r2SCAN+rVV10 run on NH2/NH-terminated β-Si3N4(0001) (6.0 NH2/nm², 6.0 NH/nm²), etch step (*N)2(*NH)Si(OCH3) + HCl(g) → (*N)2(*NH)SiCl + CH3OH(g) (HCl replacing OCH3), A_cell = 1.50 nm² finished: final-state length of the newly formed Si–Cl bond = 2.10 angstrom
r2SCAN+rVV10 run on H-terminated 4H-SiC(0001) (one H per surface Si atom), etch step (*C)3Si• + CCl4(g) → (*C)3SiCl + CCl3(g) (the dangling bond taking Cl from CCl4), A_cell = 0.98 nm² (remark: on the hexagonally stacked one of this polytype's two terraces) finished: final-state length of the newly formed Si–Cl bond = 2.07 angstrom
r2SCAN+rVV10 run on a-Si2N2O with coverages of 1.7 nm⁻² for NH2, 3.4 nm⁻² for OH and 3.4 nm⁻² for NH, etch step (*NH)2(*O)SiF + HCl(g) → (*NH)2SiClF + *OH (HCl breaking the Si-O back bond), 1.18 nm² cell, at the silicon atom that initially has bonds of 1.59 Å to fluorine, 1.64 Å to oxygen and 1.69 and 1.71 Å to nitrogen and loses the 1.64 Å bond (remark: its edge-sharing tetrahedra may be unusually reactive; one patch of a glass that a learned potential made; one site of one small amorphous model; the surface is metastable, as it has a lower form) finished: final-state length of the newly formed Si–Cl bond = 2.04 angstrom, final-state length of the newly formed O–H bond = 0.97 angstrom